We ran transition-state theory on HSE06-D3(BJ)//r2SCAN+rVV10 on the reaction O-H* + O-Mn(iPr-amd)* → (O)2Mn* + HiPr-amd (later ligand exchange; following O-H* + Mn(iPr-amd)2 → O-Mn(iPr-amd)* + HiPr-amd; the grafted Mn is bonded to one O and one OH of the surface; iPr-amd = N,N'-diisopropylacetamidinato) on amorphous SiO$_{2}$ with an areal OH density of 4.1 groups/nm² (1.45 nm² cell) (remark: r2SCAN+rVV10 missed its lab check on barriers; a second program differs on some of this step's energies; one patch of a glass that a learned potential made; the products lie above the transition state) and found that its log10 of the rate constant of crossing the barrier in s⁻¹ (100 °C) is 11.7, its log10 of the rate constant of crossing the barrier in s⁻¹ (200 °C) is 11.9, its log10 of the rate constant of crossing the barrier in s⁻¹ (300 °C) is 12.0 and its log10 of the rate constant of crossing the barrier in s⁻¹ (400 °C) is 12.1. When the etch step (*N)3Si(OH) + H2O(g) + H2O(g) → (*N)2Si(OH)2 + *NH + H2O(g) (H2O breaking the Si-N back bond, with a second H2O as the proton's relay) on β-Si$_{3}$N$_{4}$(10$\bar{1}$0) with NH$_{2}$ and NH coverages of 4.5 and 4.5 nm⁻² (1.32 nm² cell) is calculated with transition-state theory on RPBE//r2SCAN+rVV10 (remark: r2SCAN+rVV10 missed its lab check on barriers), the log10 of the rate constant of crossing the barrier in s⁻¹ (from the adsorbed state, 25 °C) is -36.9, the log10 of the rate constant of crossing the barrier in s⁻¹ (from the adsorbed state, 250 °C) is -16.2 and the log10 of the rate constant of crossing the barrier in s⁻¹ (from the adsorbed state, 600 °C) is -5.2. When the reaction PHC(CH3)3* → PC(CH3)3* + H* (decomposition of an adsorbed fragment; the group's H moves to a surface Ge atom that is three or more bonds from its site, and its P atom bonds to a surface Ge atom that is two bonds from its site) at the two atoms of one dimer (Ge-PHC(CH3)3 and Ge-H) on otherwise uncovered germanium (001) surface with 2×1 periodicity (2.56 nm² cell) is calculated with transition-state theory on rev-vdW-DF2//r2SCAN+rVV10 (remark: r2SCAN+rVV10 missed its lab check on barriers), the log10 of the rate constant of crossing the barrier in s⁻¹ (300 °C) is 2.5, the log10 of the rate constant of crossing the barrier in s⁻¹ (400 °C) is 4.0 and the log10 of the rate constant of crossing the barrier in s⁻¹ (500 °C) is 5.2. When the reaction B(CH3)3(g) → B(CH3)2* + CH3* (dissociative adsorption) at neighbouring atoms of two dimers in one row (bare Si and bare Si) on otherwise H-covered Si(001)-2×1 (2.36 nm² cell) is calculated with transition-state theory on HSE06-D3(BJ)//r2SCAN+rVV10 (remark: r2SCAN+rVV10 missed its lab check on barriers), the log10 of the rate constant of crossing the barrier in s⁻¹ (from the adsorbed state, 400 °C) is 11.4, the log10 of the rate constant of crossing the barrier in s⁻¹ (from the adsorbed state, 600 °C) is 11.7, the log10 of the rate constant of crossing the barrier in s⁻¹ (from the adsorbed state, 800 °C) is 11.9 and the log10 of the rate constant of crossing the barrier in s⁻¹ (from the adsorbed state, 1000 °C) is 12.1. We ran transition-state theory on rev-vdW-DF2//r2SCAN+rVV10 on the reaction O-H* + O-Al(OH)2* → (O)2Al(OH)* + H2O (condensation; following O-H* + AlMe3 → O-AlMe2* + CH4 and then O-AlMe2* + H2O → O-AlMe(OH)* + CH4 and then O-AlMe(OH)* + H2O → O-Al(OH)2* + CH4; the grafted Al is bonded to one O and one OH of the surface) on hydroxylated α-Al$_{2}$O$_{3}$(0001) slab carrying 15.3 bridging OH groups per square nanometre (1.37 nm² cell) (remark: not checked against measurements; the products lie above the transition state) and found that its log10 of the rate constant of crossing the barrier in s⁻¹ (100 °C) is 4.0, its log10 of the rate constant of crossing the barrier in s⁻¹ (200 °C) is 5.8, its log10 of the rate constant of crossing the barrier in s⁻¹ (300 °C) is 7.0 and its log10 of the rate constant of crossing the barrier in s⁻¹ (400 °C) is 7.8.